{"compound": "tungsten diselenide", "system": "recoil event initiated on the selenium sublattice, 2H stacking, PKA with 3 bonded W, 150-atom cell, 0 K, lattice from r2SCAN+rVV10, launched along [-1 0.24 0.76 0.03] (38° from a bonded neighbour), path 1.0 Å from the Se atom 3.1 Å in front", "method": "r²SCAN molecular dynamics", "largest single-atom E_kin excluding the struck atom, following a recoil of 6.91 eV [eV]": 1.1, "largest single-atom E_kin excluding the struck atom, following a recoil of 11.9 eV [eV]": 1.8, "largest single-atom E_kin excluding the struck atom, following a recoil of 14.3 eV [eV]": 2.1, "largest single-atom E_kin excluding the struck atom, following a recoil of 17.2 eV [eV]": 2.4, "largest single-atom E_kin excluding the struck atom, following a recoil of 20.6 eV [eV]": 3.3, "largest single-atom E_kin excluding the struck atom, following a recoil of 24.8 eV [eV]": 5.2}
{"compound": "molybdenum disulfide", "system": "recoil event initiated on the sulfur sublattice, 2H stacking, PKA with 3 bonded Mo, 150-atom cell, 0 K, lattice from r2SCAN+rVV10, launched along [0.8 -1 0.2 -0.14] (60° from a bonded neighbour), path 1.4 Å from the S atom 2.8 Å in front", "method": "r²SCAN molecular dynamics", "largest single-atom E_kin excluding the struck atom, following a recoil of 6.91 eV [eV]": 1.2, "largest single-atom E_kin excluding the struck atom, following a recoil of 8.29 eV [eV]": 0.9, "largest single-atom E_kin excluding the struck atom, following a recoil of 9.95 eV [eV]": 0.6, "largest single-atom E_kin excluding the struck atom, following a recoil of 11.9 eV [eV]": 1.1, "largest single-atom E_kin excluding the struck atom, following a recoil of 13.1 eV [eV]": 0.7, "largest single-atom E_kin excluding the struck atom, following a recoil of 14.3 eV [eV]": 1.0}